DFT results

Within PBEsol, rhombohedral Co1 F6 Pt1 (R3̄, #148) (-0.8% biaxial strain parallel to (101̄0)) is found to have a largest spin moment on one atom of 2.585 μB, an energy relative to the unstrained cell of 0.425 meV/atom and a mean in-plane stress, positive in tension of -0.674 GPa.